{"formula": "BaGaPt", "sg": "P2₁3, #198", "case": "(001) facet, 13.6 Å thick film", "xc": "AM05", "work function [eV]": 2.27}
{"formula": "AgCuSb", "sg": "I4/mmm, #139", "case": "(100) facet, 8.3 Å thick film", "xc": "PBEsol", "work function [eV]": 4.43}
{"formula": "TaPt2", "sg": "I4/mmm", "case": "(110) surface, 11.9 Å film", "xc": "r2SCAN", "work function [eV]": 4.94}
{"formula": "SrAgAl2Si", "sg": "Imm2", "case": "(010) surface, 4.4 Å film", "xc": "vdW-DF-C09", "work function [eV]": 3.14}
{"formula": "YbPdBi", "sg": "F-43m", "case": "(110) surface, 4.7 Å film", "xc": "v2-sregTM", "work function [eV]": 3.71}
{"formula": "Heusler CeCu₂In", "case": "(110) facet, 9.4 Å thick film", "xc": "BEEF-vdW", "remark": "doubtful", "work function [eV]": 3.39}
{"formula": "CrV", "sg": "Imma, #74", "case": "(110) facet, 9.4 Å thick film", "xc": "vdW-DF-cx", "work function [eV]": 4.14}
{"formula": "Al₂Cu₂Pt", "sg": "P3m1, #156", "case": "(112̄0) facet, 4.1 Å thick film", "xc": "r2SCAN+SOC", "work function [eV]": 4.53}
{"formula": "AgRu₅Y₆", "sg": "Immm, #71", "case": "(001) facet, 14.3 Å thick film", "xc": "HSE06", "work function [eV]": 3.56}
{"formula": "CuGa₃Gd", "sg": "I4mm, #107", "case": "(100) facet, 4.1 Å thick film", "xc": "r2SCAN", "work function [eV]": 4.35}
{"formula": "C₂PSnTa₄", "case": "film, in (112̄0) orientation,, approximately 8 Å thick, indexed in the ordered unit cell, with Al on the outermost Sn sites", "xc": "PBEsol", "work function [eV]": 4.16}
{"formula": "MgPt2Al", "sg": "I4/mmm", "case": "(100) surface, 8.2 Å film", "xc": "vdW-DF-cx", "work function [eV]": 4.31}
{"formula": "Hf2Zr2TiN5", "sg": "I4mm", "case": "(110) surface, 6.7 Å film", "xc": "PBEsol", "work function [eV]": 2.37}
{"formula": "Ca₂Rh", "sg": "Fm3̄m, #225", "case": "(111) facet, 15.7 Å thick film", "xc": "HSE06", "work function [eV]": 2.63}
{"formula": "CoInTi₂", "sg": "C2/m, #12", "case": "(100) facet, 18.5 Å thick film", "xc": "HSEsol", "work function [eV]": 3.01}
{"formula": "BaIn₂Mg₂Sr₂", "sg": "R3̄m, #166", "case": "(112̄0) facet, 10.4 Å thick film", "xc": "r2SCAN+SOC", "work function [eV]": 3.07}